{"compound": "Nb3C2", "space_group": "R-3m", "method": "r2SCAN", "mean surface energy of the equilibrium shape [J/m²]": 2.146, "share of the equilibrium shape on its main form of face [%]": 83, "flatness of the equilibrium shape": 1.04, "elongation of the equilibrium shape": 1, "sphericity of the equilibrium shape": 0.85, "formation energy of a 5 nm particle [eV per atom]": -0.390}
{"compound": "Ca1 N6 Ti4", "space_group": "C2/m, monoclinic", "method": "r2SCAN", "mean surface energy of the equilibrium shape [J/m²]": 1.17, "share of the equilibrium shape on its main form of face [%]": 51, "flatness of the equilibrium shape": 1.183, "elongation of the equilibrium shape": 1.04, "sphericity of the equilibrium shape": 0.87, "formation energy of a 5 nm particle [eV per atom]": -1.553}
{"compound": "C40 VSi2", "space_group": "P6_422, hexagonal", "method": "PBEsol", "mean surface energy of the equilibrium shape [J/m²]": 2.32, "flatness of the equilibrium shape": 1, "elongation of the equilibrium shape": 1.1, "sphericity of the equilibrium shape": 0.96, "formation energy of a 5 nm particle [eV per atom]": -0.366}
{"compound": "Cu2 Pt3 Sr1", "space_group": "P6/mmm, hexagonal", "method": "PBEsol", "mean surface energy of the equilibrium shape [J/m²]": 1.637, "share of the equilibrium shape on its main form of face [%]": 24, "flatness of the equilibrium shape": 1, "elongation of the equilibrium shape": 1.14, "sphericity of the equilibrium shape": 0.97, "formation energy of a 5 nm particle [eV per atom]": -0.277}
{"compound": "Ge1 N1 Zr3", "space_group": "Cmcm, orthorhombic", "method": "r2SCAN", "mean surface energy of the equilibrium shape [J/m²]": 1.88, "share of the equilibrium shape on its main form of face [%]": 44, "flatness of the equilibrium shape": 1.01, "elongation of the equilibrium shape": 1.19, "sphericity of the equilibrium shape": 0.93, "formation energy of a 5 nm particle [eV per atom]": -1.047}
{"compound": "Sc3Mg3In2", "space_group": "R3m", "method": "r²SCAN+rVV10", "mean surface energy of the equilibrium shape [J/m²]": 1.198, "flatness of the equilibrium shape": 1.04, "elongation of the equilibrium shape": 1, "sphericity of the equilibrium shape": 0.96, "formation energy of a 5 nm particle [eV per atom]": -0.091}
{"compound": "ordered AlSb0.25As0.75", "space_group": "P-43m, cubic", "method": "PBEsol", "mean surface energy of the equilibrium shape [J/m²]": 0.73, "share of the equilibrium shape on its main form of face [%]": 98, "flatness of the equilibrium shape": 1, "elongation of the equilibrium shape": 1, "sphericity of the equilibrium shape": 0.91, "formation energy of a 5 nm particle [eV per atom]": -0.186}
{"compound": "Fe1 Mn1 Zr1", "space_group": "Amm2, orthorhombic", "method": "PBEsol", "mean surface energy of the equilibrium shape [J/m²]": 2.709, "flatness of the equilibrium shape": 1, "elongation of the equilibrium shape": 1.03, "sphericity of the equilibrium shape": 0.97, "formation energy of a 5 nm particle [eV per atom]": 0.056}
{"compound": "S4 Sn1 Zn2", "space_group": "I-4, tetragonal", "method": "r²SCAN+rVV10", "mean surface energy of the equilibrium shape [J/m²]": 0.73, "flatness of the equilibrium shape": 1.081, "elongation of the equilibrium shape": 1, "sphericity of the equilibrium shape": 0.94, "formation energy of a 5 nm particle [eV per atom]": -0.600}
{"compound": "Sn4 Ti7", "space_group": "P6_3/mmc, hexagonal", "method": "r2SCAN", "mean surface energy of the equilibrium shape [J/m²]": 1.492, "share of the equilibrium shape on its main form of face [%]": 49, "flatness of the equilibrium shape": 1.05, "elongation of the equilibrium shape": 1, "sphericity of the equilibrium shape": 0.95, "formation energy of a 5 nm particle [eV per atom]": -0.153}
{"compound": "CrB-type ScSi", "space_group": "Cmcm", "method": "r2SCAN", "mean surface energy of the equilibrium shape [J/m²]": 1.294, "share of the equilibrium shape on its main form of face [%]": 66, "flatness of the equilibrium shape": 1.02, "elongation of the equilibrium shape": 1.11, "sphericity of the equilibrium shape": 0.88, "formation energy of a 5 nm particle [eV per atom]": -0.671}
{"compound": "As1 Ge1 Te2 Zr2", "space_group": "P-4m2, tetragonal", "method": "PBEsol", "mean surface energy of the equilibrium shape [J/m²]": 0.46, "share of the equilibrium shape on its main form of face [%]": 65, "flatness of the equilibrium shape": 4.06, "elongation of the equilibrium shape": 1, "sphericity of the equilibrium shape": 0.67, "formation energy of a 5 nm particle [eV per atom]": -0.796}